First-principles data

| formula | space group | case | method | remark | lattice thermal conductivity at 300 K (with only the defect's mass change) [W/(m K)] |
|---|---|---|---|---|---|
| 3C-SiC | F-43m | Sb on Si's site, charge +1, no free-carrier scattering, 1e20 defects/cm³ | HSE06 (partly with r2SCAN force constants) + T-matrix and Boltzmann transport | the same calculation in r2SCAN missed its lab check on dopants that give free carriers; may not be converged in the phonon mesh; from a small supercell, whose images affect the defect strongly | 212 |